DFT results

Q: What does r2SCAN meta-GGA give for a-Co<sub>75</sub>Zr<sub>16</sub>B<sub>9</sub> (at.%) (remark: a learned potential made the glass; the density missed its lab check)?
A: The mean coordination by solid-angle shells is 12.110 and the mean bond length by solid-angle shells is 2.567 Å.

Task: estimate the r²SCAN + SOC result for CaMn(SO<sub>4</sub>)<sub>2</sub> in C2/m.
Answer: MAE per unit volume 0.024 MJ/m³

Task: estimate the r²SCAN with HSE06 band edges result for niobium replacing zirconium in NASICON-type RbZr<sub>2</sub>(PO<sub>4</sub>)<sub>3</sub>.
Answer: ZPL (h⁺ capture at q = 0) 3.97 eV, reorganisation energy λ for hole capture by a centre of charge 0 1.14 eV, mean phonon energy of the q → q + 1 hole-capture transition with q = 0 106 meV, crossing-point barrier for nonradiative multiphonon hole capture by the center in charge state 0 1.75 eV, photoluminescence peak energy for radiative recombination of a valence-band hole with the defect in charge state 0 2.83 eV and emission linewidth at 300 K for hole capture by the 0 charge state 0.83 eV

Task: estimate the r2SCAN meta-GGA result for Fe<sub>2</sub>GaAl in P4/mmm.
Answer: B/G 1.73, longitudinal wave velocity 6.10 km s⁻¹, transverse sound velocity 3.49 km s⁻¹, average sound speed v<sub>avg</sub> 3.88 km s⁻¹ and θ<sub>Debye</sub> 493 K